Computed values

Crystal; Space group; Case; Method; Remark; Result
HfTiWGe6; P2; neutral Ti antisite on the W site (Ti_W), 36-atom cell, from the pure elements; MS0; doubtful: it includes the strain energy of another functional's geometry; formation energy -1.60 eV
ZrNbSb(100) slab; Pnma; 3.7 Å film; r2SCAN+SOC; -; work function 3.55 eV